crystal	case	theory	remark	C_Q(¹⁷O) [MHz]
a-In-Zn-O (cation ratio In:Zn = 5:1)	O atom (bonded to 2 In and 1 Zn; 2.72 Å from the defect) at interstitial H (charge -1; as a hydroxyl; nearest metals Zn at 2.5 Å, In at 2.6 Å, In at 2.9 Å, In at 2.9 Å and In at 3.0 Å)	LAK on r²SCAN geometries	such values missed their lab check; a learned potential made the glass; it may ionize in a larger cell; metals trap two of the electrons, and in HSE06 such forms are almost never as stable as charge +1	3.86